Calculated properties

isolated Ru atom on substrate-free 1T-HfS2 single layer with a cross-layer S vacancy pair on nearest-neighbour top and bottom sites, at the transition state for crossing the sheet | r²SCAN+rVV10 (remark: the spin state depends on the k-mesh) | m_Hirshfeld(Ru) 0.00 Bohr magnetons | net spin moment 0 Bohr magnetons